Simulation summary

Formula	Symmetry	System	Method	net spin moment [Bohr magnetons per atom]	experiment
Cu2MnSn	Cmcm	-2.25% biaxial strain in the (100) plane	WC	0.88	unstrained Cu2MnSn (Fm-3m): saturation moment per atom 1.02 μB (printed as average moment per Mn atom)
SmTe	P6<sub>3</sub>/mmc, #194	relaxed from the NiAs structure type	DFT (r2SCAN)	3.00	-
Ga<sub>2</sub>Pd<sub>2</sub>Sm	I4/mmm, #139	-1.6% [100] uniaxial strain	DFT (r2SCAN)	1.21	-
VHfBa<sub>2</sub>O<sub>6</sub>	P4/mmm, #123	-	rSCAN	0.10	-